{"compound": "α-Al2O3", "space_group": "R-3c", "system": "Y on Al's site next to Zn on Al's site, charge +2, spin 3/2, about C1 symmetry, nucleus: Al with 6 O at 1.83 to 2.00 Å, 1.91 Å from the atom with the most spin", "method": "DD-PBE0 on HSE06 geometries", "remark": "the ground state is unsure", "²⁷Al CQ [MHz]": -3.33, "Voronoi atomic spin population ρ [electrons]": -0.009}
{"compound": "2H-AlN", "system": "Y substituting for Al neighboring Sc substituting for Al, charge -1, spin 1/2, about C1 symmetry, nucleus: Al with 4 N at 1.87 to 1.90 Å, 5.31 Å from the atom with the most spin", "method": "r2SCAN on HSE06 geometries", "²⁷Al CQ [MHz]": 2.31, "Voronoi atomic spin population ρ [electrons]": 0.008}